DFT results

The reaction O-H* + Ta(NtBu)(NEt2)3 → O-Ta(NtBu)(NEt2)2* + HNEt2 (first ligand exchange) on amorphous InGaZnO4 with 6.9 OH per nm² (1.16 nm² cell) was studied in rev-vdW-DF2//r2SCAN+rVV10 (remark: r2SCAN+rVV10 missed its lab check on barriers; crowded by its periodic images; one patch of a glass that a learned potential made), where its activation barrier relative to the adsorbed state equals 0.22 eV, its transition-state energy relative to the separated reactants equals -1.10 eV and its reverse activation energy from the adsorbed products equals 0.27 eV.